[r²SCAN+rVV10] α-cristobalite SiO₂(101) slab bearing 4.9 single silanols (≡Si-OH) per square nanometer of surface, band of the torsion of OH bonded to Si (2 modes per cell) at the reacting site before the step Zr-O-H* + HfCl4 → Zr-O-HfCl3* + HCl (earlier: ZrCl4 binds at O-H and loses Cl as HCl, then H2O replaces the grafted group's Cl with OH, releasing HCl (three times)), 1.6 nm² per periodic cell: relative contribution of the named vibration to the band = 59 %
[DD-PBE0 on HSE06 geometries] hafnium dioxide (Pca2₁), oxygen monovacancy adjacent to substitutional carbon on the oxygen site (V_O–C_O), charge +3, spin 1/2, on the O site with 3 Hf at a mean 2.10 Å and the O site with 4 Hf at a mean 2.18 Å, about C1 symmetry, nucleus: Hf with 6 O at 2.03 to 2.22 Å and 1 C at 2.32 Å, 2.32 Å from the atom with the most spin (remark: the electron may be partly the host's own): local spin population from Voronoi analysis = 0.017 electrons